HSE06 ΔSCF on r2SCAN+rVV10 geometries run on InGaZnO4 (amorphous, 6.9 surface OH per nm²), C atom (in C10H14InO4; bonded to H and 2 C; one of 2 alike) of the adsorbed product of the step O-H* + In(acac)3 → O-In(acac)2* + Hacac, coverage = 0.86/nm2 (remark: its lab check passed, but had no case like this; one small patch, and a learned potential made the glass; the surface is metastable, as it has a lower form; the product may have lower forms) finished: core-level C 1s binding energy (from the vacuum level of the adsorbate-free surface, calibrated to one measured line) = 288.87 eV